DFT results

crystal, case, method, remark, initial-state O 1s binding energy relative to the average for oxygen in the defect-free film [eV], initial-state chemical shift of the O 1s XPS binding energy from the same atom's defect-free value [eV]
a-InGaZnO4 obtained at a quenching rate of 3 K ps⁻¹, "O atom (neighbours Ga at 1.90 Å (which has 4 O), Ga at 2.06 Å (5 O), In at 2.17 Å (5 O), In at 2.27 Å (5 O); 3.26 Å from the defect) at an O vacancy (charge +2; the missing O was bonded to 1 In, 1 Ga and 2 Zn; nearest metals Zn at 2.1 Å, Zn at 2.2 Å, Ga at 2.2 Å, In at 2.3 Å and Ga at 2.9 Å)", r2SCAN, "not checked against measurements; a learned potential made the glass; without the cell's charged background, about 0.2 eV higher per unit of positive charge; with the core hole its sign may differ", 0.55, 0.69